r2SCAN+rVV10 gives the band of the Si-O stretch of OH bonded to Si (mixed with the motion of the slab's own bonds; 2 modes per cell) at the reacting site after the step O-HfCl3* + tBuOH → O-HfCl2(OtBu)* + HCl (earlier: HfCl4 binds at O-H and loses Cl as HCl) on α-cristobalite SiO2(101) slab bearing 4.9 single silanols (≡Si-OH) per square nanometer of surface (simulation cell of 1.6 nm²) (remark: such values missed their lab check in r2SCAN+rVV10; the product may have lower forms) a harmonic wavenumber of the lowest mode in the band of 961 cm^-1 and a position of the band's highest-lying mode in the harmonic approximation of 981 cm^-1.
r2SCAN+rVV10 predicts that the band of the rock of GeH3 bonded to Si (mixed with the motion of the slab's own bonds; 2 modes per cell) at the reacting site after the step Ge2H6(g) → GeH3* + GeH3* (at the two atoms of one dimer (bare Si and bare Sn)) on otherwise H-covered Si(001)-2×1 (2.4 nm² cell) (remark: the product may have lower forms) has a harmonic wavenumber of the lowest mode in the band of 468 cm^-1 and a position of the band's highest-lying mode in the harmonic approximation of 474 cm^-1.